overlayer of HfO₂ on (001)-oriented InP terminated by indium atoms, P atom (bonded to 4 In at 2.58 to 2.67 Å; 1.8 Å into the InP from the interface) in a stack / hybrid DFT (HSE06) (remark: one small model of the interface) / P IAO charge (ground state): -0.38 e
α-cristobalite SiO2(101) with 4.9 F per nm², reaction Si* + F* + CF3COOH(g) → Si(CF3COO)* + HF(g) at a top Si atom (originally bonded to 3 O and 1 F), 1.63 nm² cell / ωB97M-V//r2SCAN+rVV10 (remark: not checked against measurements) / energy of reaction for ligand uptake: 0.49 eV
O vacancy decorated with 2 H atoms near the amorphous HfO₂/amorphous InGaZn₄O₇ interface, 1.8 Å into the amorphous InGaZn4O7 from interface 1 / DFT (r2SCAN) (remark: one site in one model; a lower structure may be missing; the passivant doesn't stay bonded at the defect; not checked against measurements) / energy gained by binding 2 separate interstitial H atoms from 5.8 Å into a-InGaZn₄O₇ (positive if bound), EF at the top of the a-InGaZn₄O₇ valence band: 0.79 eV / EB (bound if positive) relative to 2 separate interstitial H atoms at 5.8 Å in a-InGaZn₄O₇, for EF = E_CBM(a-InGaZn₄O₇): 0.79 eV
cluster of 3 Ni atoms on Cu(100), lowest form found, unreacted with the surface / RPBE (remark: the same calculation in r2SCAN+rVV10 missed its lab check) / energy gain per atom on clustering of isolated adatoms (positive if clustering is favorable): 0.29 eV / E_detach (one atom to an isolated adatom): 0.43 eV / excess energy per atom relative to the bulk metal: 0.88 eV / cohesive energy per atom of the adsorbed cluster, including its bonding to the surface, vs. free atoms (positive = bound): 3.25 eV
BCl₃ on bare, buckled-dimer Si₀.₅Ge₀.₅(100) with p(2×2) periodicity, coverage 0.82 per nm², intact / r2SCAN+rVV10 (remark: one random arrangement of the alloy; at best metastable, as a reacted form is lower in r2SCAN+rVV10) / closest-contact distance between adsorbate B and surface Ge atoms not bonded to each other: 3.26 Å / largest change in B-Cl bond length on adsorption: 0.018 Å
a free-standing (011) film of 8 cation layers cut from monoclinic (P21/c) Hf0.5Zr0.5O2, Hf and Zr in alternate planes, 1×2 cell, bare / one-shot HSE06 on r2SCAN+rVV10 orbitals and geometries (remark: not checked against measurements) / surface energy per unit area (mean of both faces): 1.55 J m-2 / energy measured from that of the bulk P21/c monoclinic structure: 453.5 meV per cation
bare Ta(110), etch step HBr(g) → Br (on 3 Ta) + H (on 3 Ta) (HBr breaking its H-Br bond), 1.23 nm² cell / r2SCAN+rVV10 / change in zero-point energy from the separated reactants to the product: 0.05 eV
isolated neutral Hf–W atom pair, lowest electronic state found, head-on collision, by centre-of-mass energy / scalar-relativistic r2SCAN (remark: not checked against measurements; lacks spin-orbit coupling, which matters here) / minimum approach distance at an energy of 1 eV: 1.797 Å / minimum approach distance at an energy of 3 eV: 1.728 Å / minimum approach distance at an energy of 10 eV: 1.588 Å / minimum approach distance at an energy of 30 eV: 1.409 Å / minimum approach distance at an energy of 100 eV: 1.182 Å
gaseous MoO2((CH3)3CNH)Br / ωB97X-D3(BJ) / dipole moment: 4.97 D
amorphous HfO₂ surface with 6.7 F atoms per nm², reaction MoF6 → MoF5* + F* (with one of the surface's O pulled off it and onto the Mo in the product's settled form), 1.19 nm² cell / HSE06-D3(BJ)//r2SCAN+rVV10 (remark: not checked against measurements; one patch of a glass that a learned potential made; the slab has a lower form) / adsorbed-product state energy with respect to the isolated reactants (with annealing of the surface): -2.51 eV
RP Ba₂TiO₄, (001) film at +2% biaxial strain, space group Cmcm, the ideal Ruddlesden-Popper cell's axes a ≤ b, single domain at 0 K and fixed strain / r2SCAN+rVV10 with PBEsol's Born charges and ε∞ (remark: this method missed its lab check) / large-signal out-of-plane permittivity over ±1 MV/cm: 18.2 / induced polarization along the film normal at E = 1 MV/cm: 1.53 μC/cm2 / capacitive energy density at 1 MV/cm (E ⊥ film plane): 0.76 J/cm³
amorphous InGaZnO₄ containing an O_i defect, at a site where it rests at charge 0 as a peroxide ion, with O bonded to In at 2.16 Å, In at 2.40 Å, and O bonded to Ga at 1.86 Å, In at 2.24 Å / hybrid DFT (HSE06) (remark: a learned potential made the glass; not checked against measurements, and a related check on crystals missed; the RPA puts such levels lower in energy; one site in one model) / (0/-2) level's depth below the conduction band minimum: 1.27 eV
hcp Ru Σ7 (213̄0)[0001] symmetric tilt GB with Cl at the boundary, substituting for Ru, 3.28 solute atoms per nm² / DFT (r2SCAN) (remark: the solute changed the boundary's structure) / smallest distance between an chlorine atom and any ruthenium atom: 2.22 Å / Bader partial charge on the Cl solute: -0.54 e / increase in normal expansion over the pure, solute-free grain boundary: 0.00 Å
γ-InSe in R3m, #160, Se-site Cl, on the 3a site with 3 In neighbours at a mean 2.65 Å, with the pure elements as reservoirs / r2SCAN+rVV10 with HSE06 band edges (remark: not checked against measurements) / energy of defect formation with the Fermi level at the gap centre: -0.13 eV / favored charge state for the Fermi level at the gap center: 1 e
Mo(111) with adsorbed cyclo-CH₂CH₂CH₂CHCH / rev-vdW-DF2 / ΔZPVE on adsorption: -0.05 eV / total net Bader charge summed over the adsorbate atoms: -0.74 e / work-function difference between the surface with and without the adsorbate, one adsorbate per 1.2 nm²: -0.48 eV / top harmonic vibrational frequency of the adsorbed species: 2991 cm⁻¹
gas-phase dissociative ionization e⁻ + W(CO)4(CNMe) → W(CO)4 + CNMe⁺ + 2 e⁻, CNMe: methyl isocyanide / B2GP-PLYP-D3(BJ)//ωB97X-D3(BJ) (remark: not checked against measurements) / thermodynamic energy threshold E_thr at 0 K: 13.54 eV